Simulation summary

SrCrF6 (space group C2/m) / r2SCAN+U / NN Cr–F separation 1.81 Å / NN Sr–F separation 2.62 Å